First-principles data

DFT-PBEsol gives Fe3Co6NiPd5 in No. 8 a magnetic moment per atom of 1.39 μB/atom.

DFT-HSE06 gives InGa4As4Sb(010) in No. 8 (6.2 Å thick) an electron affinity χ of 4.48 eV.

DFT-PBEsol gives Ag2SnSe3 in No. 36 a bulk modulus B0 of 52 GPa.

DFT-HSE06 gives a neutral vacant phosphorus site (Vac_P) (next to 2 Al and 2 In) in InAl4P2As3 in No. 8 (30 atoms per supercell) a calculated largest energy gap near the Fermi level of 1.419 eV and a calculated electronic gap between occupied and empty levels of 0.000 eV.

DFT-PBEsol predicts that the (100) surface of FrNa2Bi in Pmmn (8.2 Å film) has a density of states N(E) averaged over approximately EF ± 0.2 eV of 0.475 states/eV per atom.

r2SCAN+SOC predicts that a neutral lanthanum self-interstitial (La_i) in SrLa2Bi9 in No. 123 (24 atoms per supercell) (remark: doubtful) has a density of states N(E) averaged over approximately EF ± 0.4 eV of 0.511 states/eV per atom.

rVV10 predicts that neutral cadmium on the zinc site (Cd_Zn) (site 2 of 2) in CdSnZn2O4 in No. 6 (32-atom cell, μi = μi(pure element)) (remark: doubtful: a label or description may not fit the structure that was computed) has a ΔEf of 0.93 eV.

DFT-PBEsol gives GeO2 in No. 15 a formation energy from the elements of -1.64 eV atom⁻¹. When GeO2 (hexagonal, P3121) is measured, the formation enthalpy is -551 kJ/mol (298 K).